amorphous ternary oxide containing gallium and zinc in a mole ratio of 1 to 2, O atom (of a hydroxyl; neighbours Ga at 1.96 Å (which has 6 O), Zn at 2.07 Å (4 O); H at 0.970 Å; 0.97 Å from the defect) at interstitial H (charge -1; as a hydroxyl; nearest metals Ga at 2.4 Å, Ga at 2.6 Å, Zn at 2.6 Å, Zn at 2.8 Å and Zn at 3.0 Å) by HSE06 ΔSCF on r²SCAN geometries (remark: a learned potential made the glass; metals trap two of the electrons, and in HSE06 such forms are almost never as stable as charge +1; without the cell's charged background, about 0.2 eV higher per unit of positive charge) -> O 1s BE shift vs. mean O BE of the defect-free film 1.15 eV
a-InGaZnO (In:Ga:Zn = 1:1:4), O atom (neighbours Ga at 1.87 Å (which has 4 O), Ga at 1.91 Å (5 O), Zn at 2.02 Å (4 O)), defect-free, melt-quenched sample 6 by LAK ΔSCF on r²SCAN geometries (remark: not checked against measurements; a learned potential made the glass) -> O 1s BE shift vs. mean O BE of the defect-free film 0.41 eV
HfO2/SiO2/Si(001), O atom (bonded to 3 Hf at 2.03 to 2.17 Å; 5.2 Å from the defect's centre; 1.1 Å into the amorphous HfO2 from the SiO2/HfO2 interface nearest the channel's upper face) at an O vacancy (charge 0; 0.1 Å into the amorphous SiO2 from the SiO2/HfO2 interface nearest the channel's upper face) in a stack by PBEsol ΔSCF on HSE06 geometries (remark: atoms' shifts narrowly missed their lab check; one small model of the interface; without the defect, a final state kept from drawing electrons into an empty level; a final state kept from drawing electrons into an empty level) -> O 1s binding energy shift with respect to the same atom without the defect 0.03 eV, contribution of initial-state effects to the oxygen 1s XPS shift compared with the same atom without the defect 0.03 eV, O 1s chemical shift due to final-state effects, relative to the same atom in the defect-free system 0.00 eV
layer of (100)-oriented o-Hf0.5Zr0.5O2 with an amorphous SiO2 underlayer, O atom (bonded to 1 Si at 1.70 Å, 1 Hf at 2.11 Å and 1 Zr at 2.24 Å; 2.4 Å from the defect's centre; 0.4 Å into the orthorhombic Hf0.5Zr0.5O2 from the interface) at an O vacancy with 2 La in place of Zr and Hf beside it (charge 0; 0.8 Å into the orthorhombic Hf0.5Zr0.5O2 from the interface) in a stack by PBEsol ΔSCF on HSE06 geometries (remark: atoms' shifts narrowly missed their lab check; one small model of the interface; the alloy is an ordered stand-in) -> O 1s CLS referenced to the mean line inside the orthorhombic Hf0.5Zr0.5O2 without the defect 1.07 eV, initial-state (ground-state) contribution to the O 1s CLS vs. the mean line in pristine orthorhombic Hf0.5Zr0.5O2 0.58 eV, O 1s final-state shift relative to the mean line of the defect-free orthorhombic Hf0.5Zr0.5O2 interior 0.49 eV
a-InGaZnO (In:Ga:Zn = 1:3:2), O atom (neighbours Ga at 1.78 Å (which has 4 O), In at 2.04 Å (5 O), In at 2.13 Å (5 O)), defect-free, melt-quenched sample 8 by LAK ΔSCF on r²SCAN geometries (remark: not checked against measurements; a learned potential made the glass) -> O 1s BE shift vs. mean O BE of the defect-free film -0.45 eV
amorphous InGaZnO4 cooled from the melt at 3 K/ps, O atom (neighbours Ga at 1.78 Å (which has 4 O), Zn at 1.98 Å (4 O), In at 2.08 Å (6 O); 3.25 Å from the defect) at an O vacancy with one H 3.4 Å away (charge -1; as H on metal; the missing O was bonded to 2 Ga and 2 Zn; the metals nearest to the vacant site are Zn at 1.3 Å, Zn at 1.6 Å, Ga at 2.3 Å, In at 2.8 Å and Ga at 3.2 Å) by HSE06 ΔSCF on r²SCAN geometries (remark: not checked against measurements; a learned potential made the glass; it may ionize in a larger cell; metals trap two of the electrons, and in HSE06 such forms are almost never as stable as charge +1; without the cell's charged background, about 0.2 eV higher per unit of positive charge) -> O 1s BE shift vs. mean O BE of the defect-free film -0.56 eV
a-HfO2-coated a-InGaZn4O7, O atom (bonded to 1 H at 0.99 Å, 1 Zn at 2.05 Å and 1 In at 2.15 Å; bonded to the added H; 3.4 Å into the amorphous InGaZn4O7 from the interface) at an O vacancy with added NH (charge +6; 1.6 Å into the amorphous InGaZn4O7 from the interface) in a stack by r²SCAN ΔSCF on HSE06 geometries (remark: atoms' shifts narrowly missed their lab check; one small model of the interface; includes a wider rearrangement of the stack; an unsure alignment; atoms move off their sites; the passivant doesn't stay bonded at the defect) -> O 1s binding energy shift with respect to the same atom without the defect 1.26 eV
a-InGaZnO (In:Ga:Zn = 1:1:2), O atom (neighbours Ga at 1.87 Å (which has 3 O), Zn at 1.90 Å (4 O), In at 2.06 Å (6 O); 2.95 Å from the defect) at an O vacancy with one H 2.1 Å away (charge -1; as H on metal; the missing O was bonded to 1 Ga and 3 Zn; the metals nearest to the vacant site are Ga at 1.5 Å, Zn at 1.7 Å, Zn at 1.8 Å, Zn at 2.0 Å and Zn at 3.3 Å) by HSE06 ΔSCF on r²SCAN geometries (remark: not checked against measurements; a learned potential made the glass; it may ionize in a larger cell; metals trap two of the electrons, and in HSE06 such forms are almost never as stable as charge +1; without the cell's charged background, about 0.2 eV higher per unit of positive charge) -> O 1s BE shift vs. mean O BE of the defect-free film -0.78 eV